Calculated properties

At the DFT-r2SCAN level, a neutral Nb_Sc center in Sc₂AlNbO₇ [Cm, no. 8] (33-atom cell) shows a total magnetization of the cell of 2 μB and a maximum atom-resolved spin moment of 1.009 μB.
According to DFT (LDA), Co substituting for Zn in ilmenite-type ZnSnO3 [R-3] (25% Co) has a total magnetization of the cell of 3.046 μB and a maximum atom-resolved spin moment of 2.514 μB.
At the MS1 level, a neutral Vac_Sc center (site 2 of 5) in YSc₅AlN₇ [Cm, no. 8] (28-atom cell) (remark: doubtful: the moment doesn't fit the electron count, so bands are partly filled on this k-mesh) shows a total magnetization of the cell of 2.41 μB and a maximum atom-resolved spin moment of 0.431 μB.
At the DFT-PBEsol level, a Zn_Au center in Cs₅AuO₂Se [P4/mmm, no. 123] (1 in 4) (remark: doubtful: the moment doesn't fit the electron count, so bands are partly filled on this k-mesh) shows a total magnetization of the cell of 0.750 μB and a maximum atom-resolved spin moment of 0.010 μB.
At the r²SCAN+rVV10 level, Fe substituting for Mn (9-fold site) in Ca2Mn2O2SSe [P1] (1 in 8) shows a total magnetization of the cell of 1 μB and a maximum atom-resolved spin moment of 3.993 μB.
At the rVV10 level, a F_O center in rhombohedral YOCl (1 in 8) shows a total magnetization of the cell of 1 μB and a maximum atom-resolved spin moment of 0.049 μB.
At the DFT (LDA) level, a Ge_Al center (next to 4 P) in Al₆P₅As [C222, no. 21] (4.17% Ge) (remark: doubtful) shows a total magnetization of the cell of 0.000 μB and a maximum atom-resolved spin moment of 0.000 μB.
According to DFT-r2SCAN, a Si_O center in alpha-Li₂O (1 in 16) has a total magnetization of the cell of 2 μB and a maximum atom-resolved spin moment of 0.505 μB.
According to DFT-PBEsol, a Cl_O center in Cs₂TeO₂F₄ [C2/m, no. 12] (1 in 8) has a total magnetization of the cell of 1 μB and a maximum atom-resolved spin moment of 0.246 μB.
At the HISS level, a Cd_V center in L12 VPd₃ (1 in 8) (remark: doubtful) shows a total magnetization of the cell of 21.32 μB.
At the rVV10 level, a neutral Vac_Sn center in RuSn [Pm3̄m, no. 221] (32-atom cell) (remark: doubtful) shows a total magnetization of the cell of 0.171 μB and a maximum atom-resolved spin moment of 0.011 μB.
At the DFT-r2SCAN level, a Ni_Zn center in chalcopyrite ZnSnAs₂ (1 in 8) (remark: doubtful: the moment doesn't fit the electron count, so bands are partly filled on this k-mesh) shows a total magnetization of the cell of 1.185 μB and a maximum atom-resolved spin moment of 0.711 μB.
At the DFT-r2SCAN level, a neutral Br vacancy (3-fold site) in Cs2ThBr5I [I4mm] (36-atom cell) shows a total magnetization of the cell of 1 μB and a maximum atom-resolved spin moment of 0.370 μB.
At the DFT-PBEsol level, a neutral Vac_O center (site 1 of 3) in CaCoS₂O₈ [C2/m, no. 12] (36-atom cell) shows a total magnetization of the cell of 9 μB and a maximum atom-resolved spin moment of 2.555 μB.
At the DFT-r2SCAN level, a Ga_Pb center in zero-dimensional perovskite Cs₄PbBr₆ (1 in 4) shows a total magnetization of the cell of 1 μB and a maximum atom-resolved spin moment of 0.388 μB.
At the r²SCAN+rVV10 level, Ni substituting for Mg (site 2 of 2) in Mg2SiO4 [P-3m1] (1 in 12) shows a total magnetization of the cell of 2 μB and a maximum atom-resolved spin moment of 1.666 μB.
According to r²SCAN+D3(BJ)-ATM, Te substituting for I (site 2 of 4) in RaI4 [P-1] (1 in 24) has a total magnetization of the cell of 1 μB and a maximum atom-resolved spin moment of 0.490 μB.
At the DFT-r2SCAN level, As substituting for Te in Li8N2Te [I41md] (1 in 4) (remark: doubtful: the moment doesn't fit the electron count, so bands are partly filled on this k-mesh) shows a total magnetization of the cell of 0.668 μB and a maximum atom-resolved spin moment of 0.080 μB.
At the DFT-PBEsol level, a substitutional vanadium impurity at the Ti site in TiCu₅ [F4̄3m, no. 216] (1 in 4) (remark: doubtful) shows a total magnetization of the cell of 1.78 μB.
At the DFT-HSE06 level, a Mn_Si center (next to 3 Ge and 1 Si) in SiGe [Cm, no. 8] (1 in 18) (remark: doubtful: the k-mesh, or the interpolation on it, may be too coarse) shows a total magnetization of the cell of 1 μB and a maximum atom-resolved spin moment of 3.709 μB.
According to DFT-r2SCAN, a Bi_Zn center in ilmenite-type ZnTiO₃ [R3̄, no. 148] (1 in 8) has a total magnetization of the cell of 1 μB and a maximum atom-resolved spin moment of 0.209 μB.
According to HLE16, a Pb_In center (site 4 of 4) in In₂SiO₅ [P1̄, no. 2] (1 in 8) has a total magnetization of the cell of 1 μB and a maximum atom-resolved spin moment of 0.278 μB.
According to WC, a neutral Va_Li center (site 5 of 5) in monoclinic Li₃VF₆ (60-atom cell) has a total magnetization of the cell of 11 μB and a maximum atom-resolved spin moment of 1.388 μB.
According to r²SCAN+rVV10, a Bi_Ni center in wolframite-type NiMoO₄ (1 in 4) (remark: not the ground state) has a total magnetization of the cell of 5 μB and a maximum atom-resolved spin moment of 1.620 μB.